Simulation summary

tetragonal Co2 Fe3 (I4/mmm), +0.75% biaxial strain in the (001) plane by revPBE -> average DOS within approximately ±0.2 eV of the Fermi level 0.631 states/eV per atom, DOS spin polarization near EF -53.98 %, highest spin moment of any atom 2.780 μ_B
cubic Ag1 Au1 Cd2 (Fm-3m) by DFT-LDA -> average DOS within approximately ±0.2 eV of the Fermi level 0.239 states/eV per atom, mean carrier speed at the Fermi energy 14.83 10⁵ m/s
Mo1 S2 Se2 Ta1, two-dimensional (2D) nanosheet, +0.5% biaxial strain in its plane by GGA-PBEsol -> average DOS within approximately ±0.2 eV of the Fermi level 0.403 states/eV per atom, strain energy 0.595 meV/atom, average in-plane stress (tensile positive) 0.712 N/m
Ti5CN4 (Immm), -2.4% uniaxial strain along [001] by DFT-LDA -> average DOS within approximately ±0.2 eV of the Fermi level 0.376 states/eV per atom